Calculated properties

## AlInNi2Pt2Ti2 (space group P-4m2, no. 115)
GGA-PBEsol results
remark: without LO-TO splitting
highest-frequency Γ mode without LO–TO splitting: 328 cm⁻¹

## Hg2SrSi2 (space group I4/mmm, no. 139)
r²SCAN results
ρ: 7.772 g/cc
mean NN distance: 2.849 Å
a: 4.541 Å
c-axis lattice parameter: 11.29 Å
average Si-site bond length (8 nearest neighbors): 2.949 Å